Computed values

Calculations on the (001) surface plane of orthorhombic barium nickel silicide BaNiSi (Cmce) (film 15.0 angstroms in thickness) with PBEsol yield a density of states within about 0.2 eV of the Fermi energy of 0.836 states/eV per atom. Calculations on the (110) surface plane of monoclinic titanium telluride Ti3Te4 (C2/m) (film 3.6 angstroms in thickness) with LDA yield a surface energy of 0.9 J/m^2. With r²SCAN+rVV10, we obtain for neutral Mn on the Zn site in triclinic MnO5SiZn (P-1) (32-atom supercell) (remark: not the ground state) a total magnetization of the cell of 17 μB and a largest local spin magnetic moment μ_spin of 4.172 μB. Calculations on P substituting for C in Cr2C (R-3m) (8.33% P) with PBEsol yield a density of states within about 0.4 eV of the Fermi energy of 0.884 states/eV per atom.